Calculated properties

compound, system, theory, remark, log10 of the pseudo-first-order rate constant (s⁻¹) for reaction of a free site with the gas at 1 Torr and 100 °C, log10 of the pseudo-first-order rate constant (s⁻¹) for reaction of a free site with the gas at 1 Torr and 200 °C, log10 of the pseudo-first-order rate constant (s⁻¹) for reaction of a free site with the gas at 1 Torr and 300 °C, log10 of the pseudo-first-order rate constant (s⁻¹) for reaction of a free site with the gas at 1 Torr and 400 °C
"hydroxylated α-cristobalite SiO2(101) (single silanols, 4.9 OH/nm²)", "reaction B-O-H* + InMe3 → B-O-InMe2* + CH4 (next cycle's ligand exchange; following O-H* + BCl3 → O-BCl2* + HCl and then O-BCl2* + H2O → O-BCl(OH)* + HCl and then O-BCl(OH)* + H2O → O-B(OH)2* + HCl; the grafted B is bonded to one O of the surface), 1.63 nm² cell", transition-state theory on RPBE//r2SCAN+rVV10, r2SCAN+rVV10 missed its lab check on barriers, -9.5, -7.6, -6.3, -5.4